{"compound": "YMgAl4", "space_group": "Immm", "method": "r2SCAN", "ε″ (interband, 3 eV)": 20, "ε″ (interband, 5 eV)": 5.3}
{"compound": "Ir5CuZn6", "space_group": "Cmmm", "method": "r2SCAN", "ε″ (interband, 3 eV)": 12, "ε″ (interband, 5 eV)": 5.5}
{"compound": "Y4BiSb2As", "space_group": "P2/m", "method": "r²SCAN+rVV10", "ε″ (interband, 0.5 eV)": 4.9, "ε″ (interband, 0.75 eV)": 1.4, "ε″ (interband, 1 eV)": 7.9, "ε″ (interband, 1.25 eV)": 15, "ε″ (interband, 1.5 eV)": 13, "ε″ (interband, 2 eV)": 11}
{"compound": "Y2RuIr3P4", "space_group": "P-4m2", "method": "r2SCAN", "ε″ (interband, 3 eV)": 14, "ε″ (interband, 5 eV)": 9.3}
{"compound": "Hf2ZrPtAu2Al3", "space_group": "Amm2", "method": "r2SCAN", "ε″ (interband, 0.5 eV)": 23, "ε″ (interband, 0.75 eV)": 34, "ε″ (interband, 1 eV)": 32, "ε″ (interband, 1.25 eV)": 30, "ε″ (interband, 1.5 eV)": 28, "ε″ (interband, 2 eV)": 21}
{"compound": "ZrTi2InN", "space_group": "P4/mmm", "method": "r2SCAN", "ε″ (interband, 0.5 eV)": 56, "ε″ (interband, 0.75 eV)": 38, "ε″ (interband, 1 eV)": 29, "ε″ (interband, 1.25 eV)": 22, "ε″ (interband, 1.5 eV)": 19, "ε″ (interband, 2 eV)": 23}
{"compound": "costibite cobalt antimony sulfide", "method": "r2SCAN", "ε″ (interband, 3 eV)": 16, "ε″ (interband, 5 eV)": 11}
{"compound": "TiFePd2", "space_group": "P4/mmm", "method": "r2SCAN", "ε″ (interband, 3 eV)": 16, "ε″ (interband, 5 eV)": 7.5}
{"compound": "Sr2RuPt3Ge4", "space_group": "P-4m2", "method": "r2SCAN", "ε″ (interband, 3 eV)": 8.2, "ε″ (interband, 5 eV)": 5.4}
{"compound": "Ba2Pd6PtGe", "space_group": "C2/m", "method": "r2SCAN", "ε″ (interband, 3 eV)": 12, "ε″ (interband, 5 eV)": 4.5}
{"compound": "BaCu2SnGe", "space_group": "P4/nmm", "method": "r2SCAN", "ε″ (interband, 0.5 eV)": 37, "ε″ (interband, 0.75 eV)": 25, "ε″ (interband, 1 eV)": 19, "ε″ (interband, 1.25 eV)": 17, "ε″ (interband, 1.5 eV)": 16, "ε″ (interband, 2 eV)": 9.3}
{"compound": "LaRhTl", "space_group": "P-62m", "method": "r2SCAN", "ε″ (interband, 3 eV)": 11, "ε″ (interband, 5 eV)": 7.3}
{"compound": "Hf3AlCN", "space_group": "P-3m1", "method": "r2SCAN", "ε″ (interband, 3 eV)": 14, "ε″ (interband, 5 eV)": 7.1}
{"compound": "Ti4PdCu", "space_group": "P4/mmm", "method": "r2SCAN", "ε″ (interband, 3 eV)": 12, "ε″ (interband, 5 eV)": 7.7}
{"compound": "La2Pt3AgAl4", "space_group": "P-4m2", "method": "r2SCAN", "ε″ (interband, 3 eV)": 5.9, "ε″ (interband, 5 eV)": 7.8}
{"compound": "Pd12CuGa3", "space_group": "P4/mmm", "method": "r2SCAN", "ε″ (interband, 0.5 eV)": 133, "ε″ (interband, 0.75 eV)": 86, "ε″ (interband, 1 eV)": 44, "ε″ (interband, 1.25 eV)": 29, "ε″ (interband, 1.5 eV)": 23, "ε″ (interband, 2 eV)": 21}